Simulation summary

optB88-vdW//rev-vdW-DF2 run on the reaction HCOOH* → COOH* + H* on Mo(321) precovered with 6.3 Br per nm², 1.11 nm² cell (remark: the same calculation in rev-vdW-DF2 missed its lab check on clean surfaces' barriers; any barrier to entering the layer is left out) finished: energy of the transition state relative to the gas-phase reactant = -0.45 eV
RPBE//rev-vdW-DF2 run on the reaction Ru(chd)(CO)3* → Ru(chd)(CO)2* + CO* on Ru(10-15) precovered with 1.2 chd per nm², 1.69 nm² cell, chd: 1,3-cyclohexadiene finished: energy of the transition state relative to the gas-phase reactant = -0.51 eV, energy of the transition state less that on the clean surface, both relative to the gas = 0.79 eV
r2SCAN+rVV10//rev-vdW-DF2 run on surface reaction IrF6_ads → IrF5_ads + F_ads on Ir(111) with 21.3 × 10¹⁴ cm⁻² of preadsorbed B, 1.03 nm² cell (remark: the same calculation in rev-vdW-DF2 missed its lab check on clean surfaces' barriers; the surface itself rearranges; the search may have missed a lower arrangement of the layer) finished: energy of the transition state relative to the gas-phase reactant = -5.21 eV
rev-vdW-DF2 run on reaction Cu(dmap)2* → Cu(dmap)* + dmap* on Al-terminated θ-CuAl2(001) precovered with 16.4 H per nm², 1.83 nm² cell, dmap: 1-dimethylamino-2-propoxide (remark: this method missed its lab check on clean surfaces' barriers; the surface itself rearranges; the layer rearranges into a higher form than its reference, and a lower one may exist; may include a further rebuilding of the surface) finished: energy of the transition state relative to the gas-phase reactant = -3.54 eV
rev-vdW-DF2 run on surface reaction BH3_ads → BH2_ads + H_ads on Rh(111) with 11.9 × 10¹⁴ cm⁻² of preadsorbed F, 1.01 nm² cell (remark: this method missed its lab check on clean surfaces' barriers; any barrier to entering the layer is left out) finished: energy of the transition state relative to the gas-phase reactant = -0.75 eV
optB88-vdW//rev-vdW-DF2 run on decomposition of Si2H6* to SiH3SiH2* + H* over silicon-terminated tetragonal MoSi2(112) with preadsorbed bromine (6.5 atoms/nm²), 1.24 nm² cell (remark: the same calculation in rev-vdW-DF2 missed its lab check on clean surfaces' barriers; the layer has a lower arrangement that the search missed; the surface itself rearranges) finished: energy of the transition state relative to the gas-phase reactant = 0.53 eV